Formula & Space group & Method & Volumetric mass density [g/cm3] & Formation energy with respect to competing phases [meV per atom] & Cohesive energy [eV/atom] \\
\hline
Sn2O4Se & P21/c & r2SCAN+rVV10 & 6.64 & 91 & 4.59 \\